Computed values

Compound & Space group & System & Method & Result \\
\hline
Ga3Pt & Pm-3n & on the lattice of Ti3Pt & PBEsol & mean nearest-neighbour distance 2.563 angstrom; ⟨d⟩ from the Ga site to its 14 NNs 2.893 angstrom \\
Heusler ScPd$_2$Al & Fm$\bar{3}$m, cubic & in the unit cell of ScPd$_2$Ga & PBEsol & mean nearest-neighbour distance 2.726 angstrom; ⟨d⟩ from the Al site to its 8 NNs 2.726 angstrom \\
rutile germanium oxide & P4$_2$/mnm, tetragonal & (001)-plane biaxial strain: +1%, cell clamped out of plane & PBEsol & mean nearest-neighbour distance 1.887 angstrom; shortest O–neighbor distance in the first coordination shell 1.887 angstrom; longest O–X distance (X = first-shell neighbor) 1.940 angstrom \\
aluminium & - & (110)-plane biaxial strain: +1%, cell clamped out of plane & PBEsol & mean nearest-neighbour distance 2.838 angstrom; shortest Al–neighbor distance in the first coordination shell 2.838 angstrom; longest Al–X distance (X = first-shell neighbor) 2.866 angstrom \\
Al$_3$NAs$_2$ & I$\bar{4}$m2, tetragonal & in the unit cell of Ga$_3$NAs$_2$ & PBEsol & mean nearest-neighbour distance 2.238 angstrom; average Al-site bond length (first coordination sphere) 2.238 angstrom \\
hexagonal rhenium diboride & - & +1% axial strain along [0001] at fixed cross-section & PBEsol & mean nearest-neighbour distance 1.960 angstrom; shortest B–neighbor distance in the first coordination shell 1.819 angstrom; longest B–X distance (X = first-shell neighbor) 1.819 angstrom \\
Sr$_3$NSb & Pm$\bar{3}$m, cubic & in the unit cell of Ca$_3$NSb & PBEsol & mean nearest-neighbour distance 2.600 angstrom; ⟨d⟩ from the Sr site to its 2 NNs 2.401 angstrom \\
HfZrCN & P3m1, trigonal & in the unit cell of HfNbCN & PBEsol & mean nearest-neighbour distance 2.233 angstrom; ⟨d⟩ from the Zr site to its 6 NNs 2.251 angstrom \\
dipotassium hexafluoronickelate & Fm$\bar{3}$m, cubic & in the unit cell of Rb$_2$NiF$_6$ & PBEsol & mean nearest-neighbour distance 2.056 angstrom; ⟨d⟩ from the K site to its 12 NNs 2.990 angstrom \\
NbPd3 & I4/mmm & on the lattice of NbNi3 & PBEsol & mean nearest-neighbour distance 2.538 angstrom; ⟨d⟩ from the Pd site to its 12 NNs 2.562 angstrom \\
YCu$_2$In intermetallic & Fm$\bar{3}$m, cubic & in the unit cell of YAg$_2$In & PBEsol & mean nearest-neighbour distance 2.978 angstrom; ⟨d⟩ from the Cu site to its 8 NNs 2.978 angstrom \\
cadmium germanium nitride & R$\bar{3}$m, rhombohedral & in the unit cell of ZnGeN$_2$ & PBEsol & mean nearest-neighbour distance 2.054 angstrom; ⟨d⟩ from the Cd site to its 6 NNs 2.273 angstrom \\
SrZn5 & P6/mmm & on the lattice of SrAg5 & PBEsol & mean nearest-neighbour distance 2.877 angstrom; average Zn-site bond length (first coordination sphere) 2.806 angstrom \\
AlB2-type VB2 & P6/mmm & +1.5% uniaxial strain along [11-20], other dimensions held & PBEsol & mean nearest-neighbour distance 1.910 angstrom; shortest V–neighbor distance in the first coordination shell 2.277 angstrom; longest V–X distance (X = first-shell neighbor) 2.294 angstrom \\
AgScO$_2$ (silver scandium oxide) & P6$_3$/mmc, hexagonal & in the unit cell of AgGaO$_2$ & PBEsol & mean nearest-neighbour distance 2.021 angstrom; ⟨d⟩ from the Sc site to its 6 NNs 2.032 angstrom \\
AuIn2 & Fm-3m & +1% uniaxial strain along [001], other dimensions held & PBEsol & mean nearest-neighbour distance 2.843 angstrom; shortest Au–neighbor distance in the first coordination shell 2.843 angstrom; longest Au–X distance (X = first-shell neighbor) 2.843 angstrom \\